DFT results

Task: estimate the rev-vdW-DF2 result for adsorbed CHCNH on Pt(111) (remark: this method missed its lab check).
Answer: formation energy w.r.t. CH4(g) + NH3(g) + H2(g) 2.78 eV

Task: estimate the ωB97M-V//r2SCAN+rVV10 result for the ligand transfer F* + B(CH3)3 → CH3* + BF(CH3)2, which hands CH3 to a top In atom (originally bonded to 6 F) on InF3 (01-12) surface (lateral cell area of 1.17 nm²) (remark: r2SCAN+rVV10 missed its lab check on barriers; a more strongly bound state lies off this path).
Answer: max_(i<j) (Ej − Ei) along the reaction path, including desorption 0.74 eV

Q: What does LAK on r2SCAN geometries give for a Ga atom (bonded to 4 O at 1.77 to 1.86 Å) in non-crystalline In-Ga oxide of metal composition In:Ga = 1:5 (defect-free, melt-quenched sample 6) (remark: such values missed their lab check; a learned potential made the glass)?
A: The quadrupole interaction constant C_Q of the ⁷¹Ga nucleus is -15.0 MHz.

Task: estimate the LAK with a full core hole on r2SCAN geometries result for the mean spectrum of 8 random O atoms in amorphous In-Zn oxide (In:Zn = 1:2) (defect-free, quenched sample 5, 1 eV broadening, energy scale calibrated to ZnO's measured peak) (remark: not checked against measurements; a learned potential made the glass).
Answer: O K-edge absorption cross section at the 1st of 2 peaks 0.86 Mb and O K-edge XAS intensity at the top of peak 2 of 2 (as a cross section) 0.73 Mb

Task: estimate the GGA-PBEsol result for the band of the rock of CH3 bonded to C (mixed with the C-C stretch of CH2 bonded to C and Si; wag of CH2 bonded to C and Si; the lower in wavenumber of 2 such; one mode per cell) at the reacting site before the step O-H* + O-Si(nPr)Cl2* → (O)2Si(nPr)Cl* + HCl (earlier: Si(nPr)Cl3 binds at O-H and loses Cl as HCl) on a-SiO2 (4.1 OH/nm²) (lateral cell size 1.5 nm²) (remark: not checked against measurements; one small patch, and a learned potential made the glass; rough, from few k-points).
Answer: integrated IR absorption intensity per cell, summed over both in-plane polarisations 11 km/mol

Q: What does r2SCAN molecular dynamics give for the recoil ejection of Cl from the surface of reconstructed clean monoclinic HfO2(001) in which each replaced O then gave way to 2 Cl, at 2.8 per nm² (Cl sitting 2.26 Å below the top atom, 3-fold coordinated to substrate Hf, one run after a 7.568 eV kick straight out along the normal, lateral cell area 1.06 nm², 0 K)?
A: The sphere-integrated magnetic moment on the Cl after 8.37 fs is 0.00 Bohr magnetons, the sphere-integrated magnetic moment on the Cl after 17.2 fs is 0.00 Bohr magnetons, the sphere-integrated magnetic moment on the Cl after 25.15 fs is 0.00 Bohr magnetons, the sphere-integrated magnetic moment on the Cl after 35.73 fs is 0.00 Bohr magnetons, the sphere-integrated magnetic moment on the Cl after 47.66 fs is 0.00 Bohr magnetons and the sphere-integrated magnetic moment on the Cl after 58.66 fs is 0.00 Bohr magnetons.

Task: estimate the r²SCAN result for CdTe (space group F-43m) doped with 9.0×10²⁰ cm⁻³ Cl occupying 6.25% of the Te sublattice (periodically arranged neutral impurities, cell dimensions from r2SCAN+rVV10 for the undoped crystal, no spin-orbit interaction) (remark: the same calculation in HSE06 missed its lab check).
Answer: theoretical Eg(doped) − Eg(undoped), taken between host-like band edges -0.143 eV

Q: What does ωB97X-D3(BJ) give for an intermediate of the gas-phase ligand exchange Pt(CH3)2(cod) + SiH2I2 → Pt(CH3)(cod)I + SiH2ICH3 (singlet, whose only reacting bonds are the old Pt-C and the new Pt-I; cod: 1,5-cyclooctadiene)?
A: The distance between the Si and C atoms that become bonded in the reaction is 3.06 angstrom and the silicon-carbon bond order from Mayer analysis for the bond that the reaction forms is 0.04.